Computed values

- Pt3Ni3GeSi2 (space group I-4m2), at 6 GPa: MS0 density of states within about 0.2 eV of the Fermi level 0.306 states/eV per atom
- Mn4RhPdNi2 (space group Cmmm), at 10 GPa: PBEsol density of states within about 0.2 eV of the Fermi level 1.353 states/eV per atom, spin polarisation near the Fermi level 27.59 %, largest spin moment on one atom 1.353 μB